Calculated properties

Be2Zn3S3Te2 (space group R3m), +3.6% shear strain between [0001] and [1-100] | r²SCAN+SOC | theoretical band gap 0.8 eV